At the LAK level, Y3AlSb4 [R3m] (remark: doubtful: it includes the strain energy of another functional's geometry) shows an energy of formation of -0.55 eV/atom.
At the rVV10 level, GeBiTe2Se [#5] shows an energy of formation of -0.19 eV/atom.
At the optB88-vdW level, the tin rhenium sulfide SnReS4 [#160] shows an energy of formation of -0.41 eV/atom.
At the RPA@r²SCAN level, MgTiCuPt intermetallic [#216] shows an energy of formation of -0.52 eV/atom.